| compound | case | functional | remark | transition-state energy relative to the gas-phase reactant [eV] |
|---|---|---|---|---|
| the reaction Si2Cl6* → 2 SiCl3* on Si-terminated PtSi(011) (axes b < a < c) precovered with 17.7 Pt per nm² | 1.58 nm² cell | RPBE//rev-vdW-DF2 | a lower path, on which other bonds change too, may exist; only an estimate, as no saddle converged | 1.53 |
| the reaction CH3CH(CH3)OH* → CH3CH(CH3)O* + H* on Rh(111) precovered with 3.0 CH2CHCH2 per nm² | 1.01 nm² cell | optB88-vdW//rev-vdW-DF2 | the same calculation in rev-vdW-DF2 missed its lab check on clean surfaces' barriers; any barrier to entering the layer is left out | -0.02 |
| the reaction (CH3)3CNH2* → CH3C(CH2)(CH3)NH2* + H* on Mo(110) precovered with 5.3 I per nm² | 1.12 nm² cell | rev-vdW-DF2 | this method missed its lab check on clean surfaces' barriers; any barrier to entering the layer is left out | 0.21 |
| the reaction Ir(MeCp)(chd)* → Ir(cyclo[CH2CHCHCHCHCH])(MeCp)* + H* on Ir(111) precovered with 5.6 CO per nm² | 1.61 nm² cell, chd: 1,3-cyclohexadiene | rev-vdW-DF2 | this method missed its lab check on clean surfaces' barriers; any barrier to entering the layer is left out | -0.88 |
| reaction Ru(cymene)(tmm)* → Ru(cyclo[C(CH(CH3)2)CHCHC(CH2)CHCH])(tmm)* + H* on Ru(0001) precovered with 3.8 NH per nm² | 1.59 nm² cell, cymene: p-cymene, tmm: trimethylenemethane | RPBE//rev-vdW-DF2 | any barrier to entering the layer is left out | 2.23 |
| the reaction Ti(N(CH3)2)3(Cp)* → Ti(N(CH3)2)3* + (Cp)* on Si-terminated C54-TiSi2(111) precovered with 2.8 (Cp) per nm² | 1.82 nm² cell | RPBE//rev-vdW-DF2 | - | 4.58 |
| reaction Ni(dmap)2* → Ni(dmap)* + dmap* on Ni/Si-terminated NiSi(111) precovered with 3.9 I per nm² | 1.54 nm² cell, dmap: 1-dimethylamino-2-propoxide | r²SCAN+rVV10//rev-vdW-DF2 | the same calculation in rev-vdW-DF2 missed its lab check on clean surfaces' barriers; any barrier to entering the layer is left out | -3.59 |
| SiCl4(ad) → SiCl3(ad) + Cl(ad) on Co/Si-terminated CoSi(100) precovered with CO at 3.4 × 10¹⁴ cm⁻² | 1.17 nm² surface supercell | r²SCAN+rVV10//rev-vdW-DF2 | the same calculation in rev-vdW-DF2 missed its lab check on clean surfaces' barriers; any barrier to entering the layer is left out; DFT didn't follow the whole path; the slab's lower magnetic state isn't used | -0.39 |
| reaction Mo((CH3)3CN)2(N(CH3)2)2* → Mo((CH3)3CN)2(CH3NCH2)(N(CH3)2)* + H* on Si-terminated tetragonal MoSi2(112) precovered with 4.8 Cl per nm² | 1.65 nm² surface supercell | optB88-vdW//rev-vdW-DF2 | the same calculation in rev-vdW-DF2 missed its lab check on clean surfaces' barriers; the surface itself rearranges; the layer rearranges into a higher form than its reference, and a lower one may exist; any barrier to entering the layer is left out | -0.37 |
| the reaction IrCl(CO)3* → IrCl(CO)2* + CO* on Si-terminated IrSi(011) (axes b < a < c) precovered with 19.1 Ir per nm² | 1.57 nm² cell | RPBE//rev-vdW-DF2 | - | -1.92 |
| reaction Al(CH3)3* → Al(CH3)2* + CH3* on Al/Ni-terminated NiAl(110) precovered with 2.4 dmap per nm² | 1.64 nm² cell, dmap: 1-dimethylamino-2-propoxide | rev-vdW-DF2 | this method missed its lab check on clean surfaces' barriers; the layer has a lower arrangement that the search missed; the saddle has no imaginary mode on a rigid slab; any barrier to entering the layer is left out | -0.14 |
| RhCl3* → RhCl2* + Cl* on the Si-terminated MnP-type RhSi(011) surface (b < a < c setting) with 12.6 Si nm⁻² preadsorbed | 1.58 nm² surface supercell | rev-vdW-DF2 | this method missed its lab check on clean surfaces' barriers; the surface itself rearranges; the layer rearranges into a higher form than its reference, and a lower one may exist; the search may have missed a lower arrangement of the layer; only an estimate, as no saddle converged | -5.66 |